First-principles data

isolated neutral I–Bi atom pair, lowest state found, impact parameter b = 0, vs. E_cm / scalar-relativistic CCSD(T) (remark: not checked against measurements; lacks spin-orbit coupling, which matters here) / minimum interatomic separation R_min in a collision at 1 eV: 2.217 Å / minimum interatomic separation R_min in a collision at 3 eV: 2.111 Å / minimum interatomic separation R_min in a collision at 10 eV: 1.907 Å / minimum interatomic separation R_min in a collision at 30 eV: 1.649 Å / minimum interatomic separation R_min in a collision at 100 eV: 1.334 Å
isolated neutral Al–W atom pair, lowest state found, impact parameter b = 0, vs. E_cm / scalar-relativistic PBE0 (remark: not checked against measurements; lacks spin-orbit coupling, which matters here) / minimum interatomic separation R_min in a collision at 1 eV: 1.932 Å / minimum interatomic separation R_min in a collision at 3 eV: 1.808 Å / minimum interatomic separation R_min in a collision at 10 eV: 1.570 Å / minimum interatomic separation R_min in a collision at 30 eV: 1.308 Å / minimum interatomic separation R_min in a collision at 100 eV: 1.032 Å
isolated neutral Ni–Sb atom pair, lowest state found, impact parameter b = 0, vs. E_cm / scalar-relativistic CCSD(T) (remark: not checked against measurements) / minimum interatomic separation R_min in a collision at 1 eV: 1.850 Å / minimum interatomic separation R_min in a collision at 3 eV: 1.745 Å / minimum interatomic separation R_min in a collision at 10 eV: 1.568 Å / minimum interatomic separation R_min in a collision at 30 eV: 1.352 Å / minimum interatomic separation R_min in a collision at 100 eV: 1.098 Å / minimum interatomic separation R_min in a collision at 300 eV: 0.865 Å
an isolated pair of neutral Cr and I atoms, lowest electronic state found, head-on collision, by centre-of-mass energy / scalar-relativistic MP2 (remark: not checked against measurements) / minimum interatomic separation R_min in a collision at 1 eV: 1.914 Å / minimum interatomic separation R_min in a collision at 3 eV: 1.831 Å / minimum interatomic separation R_min in a collision at 10 eV: 1.654 Å / minimum interatomic separation R_min in a collision at 30 eV: 1.420 Å / minimum interatomic separation R_min in a collision at 100 eV: 1.130 Å / minimum interatomic separation R_min in a collision at 300 eV: 0.870 Å
isolated neutral Ar–Tc atom pair, lowest state found, impact parameter b = 0, vs. E_cm / scalar-relativistic LDA (remark: not checked against measurements) / minimum interatomic separation R_min in a collision at 1000 eV: 0.559 Å / minimum interatomic separation R_min in a collision at 3000 eV: 0.3825 Å
isolated neutral Nb–Ta atom pair, lowest state found, impact parameter b = 0, vs. E_cm / scalar-relativistic ωB97M-V (remark: not checked against measurements; lacks spin-orbit coupling, which matters here) / minimum interatomic separation R_min in a collision at 1 eV: 1.728 Å / minimum interatomic separation R_min in a collision at 3 eV: 1.668 Å / minimum interatomic separation R_min in a collision at 10 eV: 1.539 Å / minimum interatomic separation R_min in a collision at 30 eV: 1.371 Å / minimum interatomic separation R_min in a collision at 100 eV: 1.147 Å
an isolated pair of neutral O and W atoms, lowest electronic state found, head-on collision, by centre-of-mass energy / scalar-relativistic ωB97M-V (remark: not checked against measurements; lacks spin-orbit coupling, which matters here) / minimum interatomic separation R_min in a collision at 1 eV: 1.293 Å / minimum interatomic separation R_min in a collision at 3 eV: 1.263 Å / minimum interatomic separation R_min in a collision at 10 eV: 1.186 Å / minimum interatomic separation R_min in a collision at 30 eV: 1.057 Å / minimum interatomic separation R_min in a collision at 100 eV: 0.864 Å
isolated neutral Au–Hg atom pair, lowest state found, impact parameter b = 0, vs. E_cm / scalar-relativistic Hartree-Fock (remark: not checked against measurements) / minimum interatomic separation R_min in a collision at 1000 eV: 0.799 Å / minimum interatomic separation R_min in a collision at 3000 eV: 0.600 Å
isolated neutral Tc–Lu atom pair, lowest state found, impact parameter b = 0, vs. E_cm / scalar-relativistic ωB97M-V (remark: not checked against measurements) / minimum interatomic separation R_min in a collision at 1000 eV: 0.702 Å / minimum interatomic separation R_min in a collision at 3000 eV: 0.520 Å
an isolated pair of neutral Se and Au atoms, lowest electronic state found, head-on collision, by centre-of-mass energy / scalar-relativistic r2SCAN (remark: not checked against measurements) / minimum interatomic separation R_min in a collision at 1000 eV: 0.691 Å / minimum interatomic separation R_min in a collision at 3000 eV: 0.509 Å
isolated neutral Ni–Kr atom pair, lowest state found, impact parameter b = 0, vs. E_cm / scalar-relativistic LDA (remark: not checked against measurements) / minimum interatomic separation R_min in a collision at 1 eV: 1.765 Å / minimum interatomic separation R_min in a collision at 3 eV: 1.645 Å / minimum interatomic separation R_min in a collision at 10 eV: 1.459 Å / minimum interatomic separation R_min in a collision at 30 eV: 1.249 Å / minimum interatomic separation R_min in a collision at 100 eV: 1.003 Å / minimum interatomic separation R_min in a collision at 300 eV: 0.797 Å
isolated neutral Br–Tl atom pair, lowest state found, impact parameter b = 0, vs. E_cm / scalar-relativistic MP2 (remark: not checked against measurements) / minimum interatomic separation R_min in a collision at 300 eV: 0.957 Å / minimum interatomic separation R_min in a collision at 1000 eV: 0.710 Å / minimum interatomic separation R_min in a collision at 3000 eV: 0.518 Å
isolated neutral N–As atom pair, lowest state found, impact parameter b = 0, vs. E_cm / scalar-relativistic LDA (remark: not checked against measurements) / minimum interatomic separation R_min in a collision at 1000 eV: 0.3876 Å / minimum interatomic separation R_min in a collision at 3000 eV: 0.2429 Å
an isolated pair of neutral Cr and Sn atoms, lowest electronic state found, head-on collision, by centre-of-mass energy / scalar-relativistic r2SCAN (remark: not checked against measurements) / minimum interatomic separation R_min in a collision at 1 eV: 2.004 Å / minimum interatomic separation R_min in a collision at 3 eV: 1.867 Å / minimum interatomic separation R_min in a collision at 10 eV: 1.644 Å / minimum interatomic separation R_min in a collision at 30 eV: 1.401 Å / minimum interatomic separation R_min in a collision at 100 eV: 1.115 Å / minimum interatomic separation R_min in a collision at 300 eV: 0.847 Å
an isolated pair of neutral Co and Tc atoms, lowest electronic state found, head-on collision, by centre-of-mass energy / scalar-relativistic MP2 (remark: not checked against measurements; far from CCSD(T), as second order isn't enough) / minimum interatomic separation R_min in a collision at 10 eV: 1.339 Å
isolated neutral S–Ta atom pair, lowest state found, impact parameter b = 0, vs. E_cm / scalar-relativistic r2SCAN (remark: not checked against measurements) / minimum interatomic separation R_min in a collision at 1000 eV: 0.577 Å / minimum interatomic separation R_min in a collision at 3000 eV: 0.4082 Å
isolated neutral S–Cu atom pair, lowest state found, impact parameter b = 0, vs. E_cm / scalar-relativistic MP2 (remark: not checked against measurements; less sure, as one determinant describes the pair poorly) / minimum interatomic separation R_min in a collision at 3000 eV: 0.3219 Å
isolated neutral Mo–Sb atom pair, lowest state found, impact parameter b = 0, vs. E_cm / scalar-relativistic LDA (remark: not checked against measurements) / minimum interatomic separation R_min in a collision at 1000 eV: 0.703 Å / minimum interatomic separation R_min in a collision at 3000 eV: 0.503 Å
isolated neutral Cu–Xe atom pair, lowest state found, impact parameter b = 0, vs. E_cm / scalar-relativistic LDA (remark: not checked against measurements) / minimum interatomic separation R_min in a collision at 1 eV: 2.017 Å / minimum interatomic separation R_min in a collision at 3 eV: 1.848 Å / minimum interatomic separation R_min in a collision at 10 eV: 1.614 Å / minimum interatomic separation R_min in a collision at 30 eV: 1.372 Å / minimum interatomic separation R_min in a collision at 100 eV: 1.101 Å / minimum interatomic separation R_min in a collision at 300 eV: 0.875 Å
isolated neutral Y–Nb atom pair, lowest state found, impact parameter b = 0, vs. E_cm / scalar-relativistic MP2 (remark: not checked against measurements; less sure, as one determinant describes the pair poorly; far from CCSD(T), as second order isn't enough) / minimum interatomic separation R_min in a collision at 1 eV: 1.789 Å / minimum interatomic separation R_min in a collision at 3 eV: 1.718 Å
isolated neutral Ru–Xe atom pair, lowest state found, impact parameter b = 0, vs. E_cm / scalar-relativistic LDA (remark: not checked against measurements) / minimum interatomic separation R_min in a collision at 1000 eV: 0.715 Å / minimum interatomic separation R_min in a collision at 3000 eV: 0.516 Å
an isolated pair of neutral Mo and Pt atoms, lowest electronic state found, head-on collision, by centre-of-mass energy / scalar-relativistic r2SCAN (remark: not checked against measurements; lacks spin-orbit coupling, which matters here) / minimum interatomic separation R_min in a collision at 1 eV: 1.808 Å / minimum interatomic separation R_min in a collision at 3 eV: 1.742 Å / minimum interatomic separation R_min in a collision at 10 eV: 1.606 Å / minimum interatomic separation R_min in a collision at 30 eV: 1.419 Å / minimum interatomic separation R_min in a collision at 100 eV: 1.182 Å
isolated neutral B–Ca atom pair, lowest state found, impact parameter b = 0, vs. E_cm / scalar-relativistic PBE0 (remark: not checked against measurements) / minimum interatomic separation R_min in a collision at 1000 eV: 0.302 Å / minimum interatomic separation R_min in a collision at 3000 eV: 0.1757 Å
isolated neutral Li–Cl atom pair, lowest state found, impact parameter b = 0, vs. E_cm / scalar-relativistic ωB97M-V (remark: not checked against measurements) / minimum interatomic separation R_min in a collision at 1 eV: 1.343 Å / minimum interatomic separation R_min in a collision at 3 eV: 1.280 Å / minimum interatomic separation R_min in a collision at 10 eV: 1.130 Å / minimum interatomic separation R_min in a collision at 30 eV: 0.891 Å / minimum interatomic separation R_min in a collision at 100 eV: 0.594 Å / minimum interatomic separation R_min in a collision at 300 eV: 0.4033 Å